Simulation summary

formula	system	method	remark	result
perovskite CaTiO3 with 1 La for Ca and 1 Li for Ca in 8 formula units	lowest arrangement found, stress-free, space group Pm	r²SCAN+rVV10	not checked against measurements	La effective coordination number 8.1; maximum deviation of lanthanum from its ideal crystallographic position 0.24 Å; average bond length at the Li sites 2.088 Å; d_min of Li bonds 2.059 Å; Li effective coordination number 3.9; maximum deviation of lithium from its ideal crystallographic position 0.61 Å
La/H co-substituted tetragonal ZrO2 of space group P42/nmc, with La on 3.12% of cation sites and H on 1.56% of anion sites	0 GPa, Zr31LaO63H quasirandom supercell, single configuration	r²SCAN+rVV10	-	effective coordination number of lanthanum 7.7; d_mean(La), bond length 2.371 Å; effective coordination number of zirconium 6.6; d_mean(Zr), bond length 2.153 Å; effective coordination number of oxygen 3.3; d_mean(O), bond length 2.157 Å